DFT results

At the MACE-MPA-0 (machine-learned potential) level, PdCoSi2 (space group P21) (remark: without LO-TO splitting) shows a highest phonon wavenumber at q = 0 (without LO–TO splitting) of 363 cm⁻¹.
At the PBEsol level, Cl2Fe2OS2Sr2 (space group I4/mmm, tetragonal) (uniaxial [001] strain of +2%, laterally clamped) (remark: without LO-TO splitting) shows a highest phonon wavenumber at q = 0 (without LO–TO splitting) of 353 cm⁻¹.
At the r2SCAN level, ScCo3B2 (space group P6/mmm) (+1% uniaxial strain along [11-20]) (remark: without LO-TO splitting) shows a highest phonon wavenumber at q = 0 (without LO–TO splitting) of 673 cm⁻¹.
At the HSE06 level, AgInZr (space group P6_3/mmc, hexagonal) (remark: without LO-TO splitting) shows a highest phonon wavenumber at q = 0 (without LO–TO splitting) of 199 cm⁻¹.
According to PET-MAD-S 1.6 (machine-learned potential), As3SSc4 (space group Cmmm, orthorhombic) ((001)-plane biaxial strain: +2%) (remark: without LO-TO splitting) has a highest phonon wavenumber at q = 0 (without LO–TO splitting) of 251 cm⁻¹.
According to N12, Cl4Cs2Yb (space group I4/mmm, tetragonal) (P = 1.5 GPa) (remark: without LO-TO splitting) has a highest phonon wavenumber at q = 0 (without LO–TO splitting) of 280 cm⁻¹.
According to HSE06, B2 AlIr (space group Pm-3m, cubic) ((110)-plane biaxial strain: +0.75%) (remark: without LO-TO splitting) has a highest phonon wavenumber at q = 0 (without LO–TO splitting) of 296 cm⁻¹.
At the PBEsol level, As2CaCr2 (space group P-3m1, trigonal) (remark: not the ground state; without LO-TO splitting) shows a highest phonon wavenumber at q = 0 (without LO–TO splitting) of 257 cm⁻¹.
At the SevenNet-0 (machine-learned potential) level, N2RbTa (space group R-3m, rhombohedral) (remark: without LO-TO splitting) shows a highest phonon wavenumber at q = 0 (without LO–TO splitting) of 574 cm⁻¹.
At the HISS level, Ag3PdZn4 (space group P4/mmm, tetragonal) (remark: without LO-TO splitting) shows a highest phonon wavenumber at q = 0 (without LO–TO splitting) of 180 cm⁻¹.
According to PBEsol, As2OTiZr (space group C2/m, monoclinic) (remark: without LO-TO splitting) has a highest phonon wavenumber at q = 0 (without LO–TO splitting) of 590 cm⁻¹.
According to PET-OMAD-S (machine-learned potential), Ta2Ag (space group I4/mmm) (remark: without LO-TO splitting) has a highest phonon wavenumber at q = 0 (without LO–TO splitting) of 159 cm⁻¹.
According to r2SCAN, Al4GaN5 (space group I-4, tetragonal) (P = 5 GPa) (remark: without LO-TO splitting) has a highest phonon wavenumber at q = 0 (without LO–TO splitting) of 764 cm⁻¹.
According to r2SCAN, SrCaBi2O6 (space group R3) (-2.25% biaxial strain in the (10-10) plane, other dimensions held) (remark: without LO-TO splitting) has a highest phonon wavenumber at q = 0 (without LO–TO splitting) of 647 cm⁻¹.
At the BEEF-vdW level, Br2Zn (space group P-3m1, trigonal) (remark: without LO-TO splitting) shows a highest phonon wavenumber at q = 0 (without LO–TO splitting) of 190 cm⁻¹.
At the PET-OMat-S (machine-learned potential) level, CsNaMg2P2 (space group P4mm) (remark: without LO-TO splitting) shows a highest phonon wavenumber at q = 0 (without LO–TO splitting) of 337 cm⁻¹.
According to PBEsol, Ba2GaRh2 (space group R-3m, rhombohedral) (remark: without LO-TO splitting) has a highest phonon wavenumber at q = 0 (without LO–TO splitting) of 217 cm⁻¹.
At the PBEsol level, CuIn4Ni (space group P4/mmm, tetragonal) (P = 1.5 GPa) (remark: without LO-TO splitting) shows a highest phonon wavenumber at q = 0 (without LO–TO splitting) of 203 cm⁻¹.
According to PBEsol, Cs2Ba2AsSb (space group P4mm) (at 2 GPa) (remark: without LO-TO splitting) has a highest phonon wavenumber at q = 0 (without LO–TO splitting) of 136 cm⁻¹.
According to PBEsol, AlInIr2 (space group P4/mmm, tetragonal) (remark: without LO-TO splitting) has a highest phonon wavenumber at q = 0 (without LO–TO splitting) of 357 cm⁻¹.
At the HSE06 level, ZrTaAg (space group P4/nmm) (remark: without LO-TO splitting) shows a highest phonon wavenumber at q = 0 (without LO–TO splitting) of 195 cm⁻¹.
At the r2SCAN level, Nb4CuSn (space group I422) (on the lattice of Nb4CuGa) (remark: without LO-TO splitting) shows a highest phonon wavenumber at q = 0 (without LO–TO splitting) of 331 cm⁻¹.
At the PET-OMAD-S (machine-learned potential) level, Ga3Al2P2Sb3 (space group R3m) (remark: without LO-TO splitting) shows a highest phonon wavenumber at q = 0 (without LO–TO splitting) of 365 cm⁻¹.
According to HSE06, L12 Pd3Ti ((001)-plane biaxial strain: -1%) (remark: without LO-TO splitting) has a highest phonon wavenumber at q = 0 (without LO–TO splitting) of 226 cm⁻¹.